Calculated properties

At the hybrid DFT (HSE06) level, a (100) surface slab of InSnBi (~9 Å thick, outermost In replaced by Tl) shows a computed bandgap of 0.00 eV. At the EAM (force field) level, Ti<sub>4</sub>Mo<sub>2</sub>CoNi in I4/mmm shows an average volume per atom of 15.5 A^3/atom. According to SevenNet-l3i5 (machine-learned potential), a (010)-oriented surface of MgZn<sub>3</sub>O<sub>4</sub> in Cmcm (7.8 Å thick) has a surface energy per unit area of 2.40 J/m². At the BEEF-vdW level, a W<sub>Hf</sub> center in MgHfZrZn in P4mm (site fraction 1/8) shows a DOS near E<sub>F</sub> (about ±0.4 eV) of 0.735 states/eV per atom. At the MS-B86bl level, a (100)-oriented surface of NbPt<sub>3</sub> in Pmmn (9.1 Å thick) shows a DOS near E<sub>F</sub> (about ±0.2 eV) of 0.598 states/eV per atom. According to MACE-MPA-0 (machine-learned potential), a (010)-oriented surface of Rh<sub>5</sub>Cu in C2/m (5.6 Å thick) has a surface energy per unit area of 2.15 J/m². At the DFT (r2SCAN) level, Sb substituting for Bi in BiVO4 in C2 (1 in 4) shows a computed largest energy gap near the Fermi level of 2.902 eV and a computed energy gap between occupied and unoccupied states of 2.902 eV. According to DFT (PBEsol), Bi substituting for Al in B2 RhAl in Pm-3m (1 in 16) has a DOS near E<sub>F</sub> (about ±0.4 eV) of 0.494 states/eV per atom.